DFT results

Calculations on Ba3NbOP3 (Pnma) with r2SCAN+rVV10 yield an electric field gradient (EFG) Vzz at niobium nuclei of -5.66 ×10²¹ V/m², a Nb-site field-gradient asymmetry parameter of 0.03, an absolute value of the nuclear quadrupole coupling constant of niobium of 43.8 MHz, a highest Nb NQR frequency of 7.30 MHz, an electric field gradient (EFG) Vzz at oxygen nuclei of -0.51 ×10²¹ V/m² and an O-site field-gradient asymmetry parameter of 0.57.
With r²SCAN, we obtain for BaGeO6Te (P312) an electric field gradient (EFG) Vzz at barium nuclei of -15.2 ×10²¹ V/m², a Ba-site field-gradient asymmetry parameter of 0.00, an absolute value of the nuclear quadrupole coupling constant of barium of 86.8 MHz, a highest Ba NQR frequency of 43.4 MHz, an electric field gradient (EFG) Vzz at germanium nuclei of 0.84 ×10²¹ V/m² and a Ge-site field-gradient asymmetry parameter of 0.00.